First-principles data

r²SCAN+D3(BJ) predicts that a sheet of NbSn2S6 (No. 12) (1 layer) has a DOS near EF (about ±0.2 eV) of 0.200 states/eV per atom.

mBEEF gives a sheet of Cu2Sb2S5 (No. 12) (2 layers) a DOS near EF (about ±0.2 eV) of 0.555 states/eV per atom.

LDA gives the (100) surface of U2Pt2In (P4/mbm) (11.5 Å film) (remark: not the ground state) a DOS near EF (about ±0.2 eV) of 2.880 states/eV per atom, a spin polarization near the Fermi level of 66.84 % and a max. atomic spin moment ms of 2.273 Bohr magnetons.

PBEsol predicts that the (100) surface of Ir8Rh2Co (C2/m) (13.2 Å film) has a DOS near EF (about ±0.2 eV) of 1.255 states/eV per atom, a spin polarization near the Fermi level of -2.36 % and a max. atomic spin moment ms of 1.150 Bohr magnetons.

PBEsol predicts that a (110)-oriented Sc3PdO surface (No. 63) (12.7 Å film) has a DOS near EF (about ±0.2 eV) of 0.863 states/eV per atom.

OFR2 gives CoPd2 (No. 71) a DOS near EF (about ±0.2 eV) of 0.827 states/eV per atom, a mean Fermi speed of 3.616 10⁵ m/s, a spin polarization near the Fermi level of -68.15 % and a max. atomic spin moment ms of 2.068 Bohr magnetons.

r²SCAN+rVV10 gives the (110) surface of Ni3CuAl2 (P4/mmm) (6.1 Å film) a DOS near EF (about ±0.2 eV) of 0.435 states/eV per atom.

HSE06 predicts that a (010)-oriented Hf3WC4 surface (No. 12) (4.8 Å film) has a DOS near EF (about ±0.2 eV) of 0.235 states/eV per atom.

rev-vdW-DF2 predicts that ScZrRh2 (Fm-3m) has a DOS near EF (about ±0.2 eV) of 0.796 states/eV per atom and a mean Fermi speed of 4.133 10⁵ m/s.

HSEsol predicts that the (110) surface of Ru2GeSi (Fm-3m) (6.3 Å film) has a DOS near EF (about ±0.2 eV) of 0.402 states/eV per atom.

LDA gives a (100)-oriented TiNi5Cu2 surface (No. 139) (9.0 Å film) a DOS near EF (about ±0.2 eV) of 0.809 states/eV per atom.

HSE12 predicts that a (110)-oriented Ta4Ru5Zn surface (No. 123) (4.5 Å film) (remark: doubtful) has a DOS near EF (about ±0.2 eV) of 0.464 states/eV per atom.